Calculated properties

compound & space group & experiment & theory & result \\
\hline
θ-Al$_{2}$O$_{3}$ & - & Al2O3 (phase not stated): formation enthalpy -1676 kJ/mol (298.15 K) & r²SCAN & formation energy from the elements -3.3 eV atom⁻¹ \\
TaGeSi & P3$_{2}$12 & - & r²SCAN & formation energy from the elements -0.3 eV atom⁻¹ \\
Y$_{6}$Ag$_{2}$In & Immm & - & r²SCAN & formation energy from the elements -0.3 eV atom⁻¹ \\
NaNbS$_{2}$ & P6$_{3}$/mmc & - & DD-RSH-CAM with spin-orbit coupling & offset of the lowest direct gap above the band gap calculated with DD-RSH-CAM 0.59 eV \\
LaRhGe$_{2}$ & Cmcm & - & r2SCAN with the coupling to phonons & Sommerfeld coefficient γ (r2SCAN, SOC-corrected where applicable) 6.43 mJ/(mol K²) \\
Sm$_{3}$WO$_{6}$Cl$_{3}$ & P6$_{3}$/m & - & PBE0 & volume 15 A^3/atom \\
tetragonal BaO$_{2}$ & - & - & PBE0 & theoretical energy band gap 4.5 eV \\
Ba$_{5}$GeBr$_{4}$ & I4/m & - & r²SCAN & spin polarization of the current (negative for minority spin) 0.00 %; minimum plasma frequency over all directions 2.73 eV; max. eigenvalue of the ω$_{p}$ tensor 3.26 eV; ρλ figure of merit 31.6 10⁻¹⁶ Ω m²; resistivity–mean free path product along the most favorable axis 25.6 10⁻¹⁶ Ω m²; highest ρλ among the transport axes 35.9 10⁻¹⁶ Ω m² \\